DFT results

NaCl-type AsPa, (100) surface plane; r2SCAN meta-GGA; work function Φ: 3.2 eV
rhombohedral Al10Fe4Ni5 [R-3m], (11-20) surface plane; r2SCAN meta-GGA; work function Φ: 4.8 eV
monoclinic GaNi2Si [P21/m], (10-1) surface plane, spin-unpolarized; DFT (PBEsol); work function Φ: 4.8 eV
tetragonal Ir2Os [I4/mmm], (001) surface plane; r²SCAN+rVV10; work function Φ: 5.4 eV
tetragonal CoTiZn2 [I4/mmm], (312) surface plane; r2SCAN meta-GGA; work function Φ: 4.2 eV
monoclinic C2Hf8O [C2/m], (111) surface plane; r2SCAN meta-GGA; work function Φ: 3.4 eV
orthorhombic BFe2Mn [Pnma], (111) surface plane; r2SCAN meta-GGA; work function Φ: 4.0 eV
Co5Rh6Si [P4/mmm], (113) surface; r2SCAN meta-GGA; work function Φ: 4.8 eV
rhombohedral AsHf2IrPdSn [R3m], (11-20) surface plane; r2SCAN meta-GGA; work function Φ: 4.2 eV
YNbRu2 [Fm-3m], (311) surface; r2SCAN meta-GGA; work function Φ: 3.3 eV
hexagonal Al3IrLu2 [P63/mmc], (10-12) surface plane; r2SCAN meta-GGA; work function Φ: 3.6 eV
hexagonal NaRb2 [P63/mmc], (10-10) surface plane; r²SCAN+rVV10; work function Φ: 2.2 eV
cubic ReTi [Pm-3m], (211) surface plane; r2SCAN meta-GGA; work function Φ: 4.1 eV
Mg2Zr3N5 [I4/mmm], (001) surface; DFT (PBEsol); work function Φ: 2.7 eV
rhombohedral Au2N2Zr3 [R-3m], (10-17) surface plane; r2SCAN meta-GGA; work function Φ: 3.5 eV
cubic LaSi2 [P4332], (520) surface plane; r2SCAN meta-GGA; work function Φ: 3.5 eV